First-principles data

When the short-circuited Mo(110)/Pca2_1-Hf₀.₅Zr₀.₅O₂(001)/Mo(110) heterostructure (8 cation planes thick, ordered alloy, epitaxially strained bcc Mo, ideally abrupt interfaces, single polar domain, polarization with cubic fluorite as zero, directed toward the top, extra O atom between bottom-counted cation planes 4 and 5, one per 79 Å², neutral) is calculated with LDA on r2SCAN+rVV10 geometries (remark: not checked against measurements), the formation energy of the added O (relative to O2 at 0 K, uncorrected) is 0.89 eV.